gold dialuminide in No. 225, C at a vacancy trap on the Al sublattice, C with 4 Al and 1 Au neighbors, host Au shifted to off-lattice positions by RPBE on rescaled r2SCAN geometries (remark: not checked against measurements) -> binding energy of interstitial C to the vacancy (positive if they attract, without zero-point energy) 1.16 eV, binding energy of interstitial C to the vacancy (positive if they attract, with zero-point energy from r2SCAN) 1.17 eV
amorphous HfO2 with 6.7 OH per nm², reaction C4H12NOSi* + H2O → C4H13NOSi + OH* at a full inhibitor layer of bis(dimethylamino)dimethylsilane (bound by SiMe2(NMe2)2 + H* → SiC4H12N* + C2H7N; 1.7 per nm²), 1.19 nm² cell by ωB97M-V//r2SCAN+rVV10 (remark: r2SCAN+rVV10 missed its lab check on layers' densities and losses; one patch of a glass that a learned potential made) -> activation barrier (from the adsorbed state) 0.56 eV, transition-state energy (relative to the separated reactants) -0.02 eV, reaction energy (from the separated reactants to the adsorbed products) -0.11 eV, reaction energy (from the separated reactants to the separated products) 1.01 eV, desorption energy of the gaseous product 1.12 eV
gaseous POF3, name: phosphoryl fluoride by ωB97M-V//ωB97X-D3(BJ) (remark: not checked against measurements) -> vertical ionization energy 13.32 eV, adiabatic ionization energy 12.39 eV, adiabatic electron affinity 0.14 eV, anion vertical detachment energy 3.17 eV
the reaction ring-C6* → chain-C6* on Al-terminated θ-CuAl2(001), chain-C6: a chain of bare carbon atoms, ring-C6: a ring of bare carbon atoms by optB88-vdW//rev-vdW-DF2 (remark: not checked against measurements; the surface itself rearranges) -> reaction energy (each species adsorbed separately) -0.93 eV
cluster of 6 W atoms on adsorbate-free tetragonal W2N(001) isostructural with β-Mo2N, prior to any reaction with the substrate by r2SCAN+rVV10 (remark: this method missed its lab check; a larger cell may hold a lower, longer shape; rests on an intact structure that is metastable against reacting with the surface; the slab's magnetism may be an artefact; the surface is metastable, as it has a lower form) -> energy of the heaped or upright form less the flat-lying form -0.03 eV
reactant complex of the gas-phase silylation Cu(iPr-amd) + SiH4 → Cu(SiH3) + HiPr-amd, singlet; HiPr-amd: N,N'-diisopropylacetamidine, iPr-amd: N,N'-diisopropylacetamidinate by ωB97X-D3(BJ) -> H-N distance (bond that the reaction forms) 3.26 Å, H-N Mayer bond order (bond that the reaction forms) 0.00
gaseous Si(CF3)Cl⁻, doublet, anion of: chloro(trifluoromethyl)silicon by ωB97X-D3(BJ) -> Si-C distance 1.993 Å, Si-Cl distance 2.197 Å, C-Si-Cl angle 94 degrees
polar orthorhombic (Pca21) ZrO2 with Ba on 9.38% of the cation sites and compensating vacancies on 4.69% of the O sites, fully relaxed, single Zr29Ba3O61 SQS by r2SCAN+rVV10 (remark: the polar phase is strongly distorted) -> mean static permittivity (at fixed strain) 28.2, static permittivity along the long axis a (at fixed strain) 25.3, static permittivity along b (at fixed strain) 27.3, static permittivity along the polar axis c (at fixed strain) 32.1
amorphous TiO2 surface with an OH density of 4.1 nm⁻², reaction MoF6 → MoF5* + F*, at a gas pressure of 10 Pa, in a 1.46 nm² simulation cell by transition-state theory on ωB97M-V//r2SCAN+rVV10 (remark: r2SCAN+rVV10 missed its lab check on sticking probabilities; a lower path may exist; one patch of a glass that a learned potential made; the product can fall back, so it assumes a further step that takes 1 s) -> log10 of the net rate per site in s⁻¹, ignoring competing reactions (150 °C) 2.3, log10 of the net rate per site in s⁻¹, ignoring competing reactions (250 °C) -0.5, log10 of the net rate per site in s⁻¹, ignoring competing reactions (350 °C) -2.4, log10 of the net rate per site in s⁻¹, ignoring competing reactions (450 °C) -3.8
2H-tungsten(IV) sulfide in No. 194, Li at the W position (Li_W) by DD-RSH-CAM -> transition level above valence band (0/-1) 0.26 eV, transition level below conduction band (0/-1) 1.36 eV, transition level above valence band (-1/-2) 1.02 eV, transition level below conduction band (-1/-2) 0.60 eV
a shorted capacitor of polar (Pca21) Hf0.5Zr0.5O2 (001) between Ti-ended TiN(111) electrodes, 8 cation planes thick, ordered alloy, rock-salt TiN strained to fit the film, abrupt single-domain model, polarization counted from cubic fluorite, with 1/6 O removed for each outermost cation at its top interface, polarized toward the top interface by LDA on r2SCAN+rVV10 geometries (remark: not checked against measurements; a band edge is near the Fermi level in r2SCAN+rVV10, so carriers may spill into the film; the reference film became distorted at an interface) -> shift of the top interface's electron barrier from the stoichiometric interface's -0.16 eV
a-In–Ga–Zn–O with cation ratio In:Ga:Zn = 1:3:2, H atom (neighbours Ga at 1.81 Å (which has 4 O), In at 2.00 Å (5 O), In at 2.30 Å (5 O); nearest O at 2.40 and 2.40 Å) at an O vacancy holding two H (charge +2; as one H on metal and a hydroxyl; the missing O was bonded to 2 In and 1 Ga; nearest metals Ga at 1.9 Å, In at 2.1 Å, In at 2.2 Å, Ga at 3.2 Å and Ga at 3.2 Å) by LAK on r2SCAN geometries (remark: such values missed their lab check, which had only other elements; a learned potential made the glass) -> quadrupole coupling C_Q of ²H -0.032 MHz, field-gradient asymmetry η 0.56
β-Si3N4 in P63/m, O on N's site, on the N site with 3 Si neighbours at a mean 1.73 Å, net spin 1 μB at charge 0 and 0 μB at charge -1 by DD-r2SCAN (remark: one charge is never the lowest (negative U)) -> mass-weighted displacement ΔQ between the charge states (0/-1) 1.96 amu^½ Å, largest displacement of an atom between the charge states (0/-1) 0.34 Å
copper in No. 225, silicon impurity atom on the (111) facet, unreconstructed vicinal (557), A-type steps, 12.4 Å terraces, Si substituting for a mid-terrace surface Cu atom, one per 7.6 Å of step length by DFT (PBEsol) -> height above the unrelaxed terrace -0.03 Å, shortest Si-Cu distance 2.47 Å
gas-phase ion-pair formation e⁻ + BH(OEt) → B(OEt)⁺ + H⁻ + e⁻ by r2SCAN-D4//ωB97X-D3(BJ) (remark: not checked against measurements) -> thermochemical threshold energy at 0 K 10.40 eV
the aqueous cleavage of the Ge-O bond of GeCl3-OGeH3 (a cluster model of GeO2) by F⁻, 3 further explicit waters, etchant at 1 mol/L, associative path by LC-ωPBE-D3(BJ)/SMD//B3LYP-D4 (remark: this method missed its lab check; the change with temperature is unreliable; rough, as its top isn't a saddle) -> log10 of the Eyring rate per bond in s⁻¹ (80 °C, 1 mol/L of etchant) 4.7